First-principles data

Formula & Symmetry & System & Functional & Result \\
\hline
Bi3SbTe6 & Pm & +1.2% uniaxial strain along [100] & r2SCAN+D3(BJ) & distance from Sb to its farthest first-shell neighbor 3.254 Å; average transverse strain -0.402 % \\
HfSi3O8 & P3 & on the lattice of GeSi3O8 & RPBE & directionally averaged hole effective mass (harmonic mean) 2.232 m0 \\
LaIn6 & P4/nbm & -1.5% uniaxial strain along [100] & GGA-PBEsol & c 8.570 Å; ρ 7.506 g/cm3; mean nearest-neighbor separation 2.925 Å; minimum distance from In to its nearest neighbors 2.735 Å; distance from In to its farthest first-shell neighbor 3.446 Å; average transverse strain 0.270 % \\
Nb2Ti3W3N8 & P3m1 & +1% biaxial strain in the (0001) plane & r²SCAN & N(E) within ~0.4 eV of EF 0.331 states/eV per atom; total energy per atom referenced to zero strain 4.438 meV atom⁻¹; mean in-plane stress (negative in compression) 7.154 GPa \\
ordered Ge0.2Si0.8 & R3m & +1% uniaxial strain along [0001] & GGA-PBE & cell volume per atom 21.1 Å³ per atom \\
Mo6AlSn & Pm-3 & - & PET-MAD-S 1.6 (machine-learned potential) & bulk modulus B0 192 GPa \\
cadmium fluoride & - & freestanding sheet & r²SCAN & electron effective mass m* 0.54 m0 \\
EuBaHfTiO6 & F-43m & on the lattice of EuSrHfTiO6 & LAK & maximum site-projected spin moment 6.449 μ_B \\